[r²SCAN+U+rVV10] Tl2MnCl2F2 [I4/mmm]: AFM–PM transition temperature TN = 20 K, mean-field transition temperature TMF = 51 K, Curie-Weiss temperature θCW = -55 K, magnon bandwidth W = 5.3 meV, largest spin-wave velocity = 2.5 km/s
[r²SCAN+rVV10] CsAgPb2Cl7 [I-4m2]: density of states at the Fermi energy = 0.30 per eV per atom
[r2SCAN] CaFe2Ga9 [P6/mmm]: K0 = 82 GPa
[r2SCAN] HgZnO2 [R-3m]: energy separation between the two highest valence bands = 0.00 eV